First-principles data

Compound	Space group	Theory	E − E(P-4m2) [meV/atom]
M'-YTaO4	P2/c	GGA-PBE	-229.7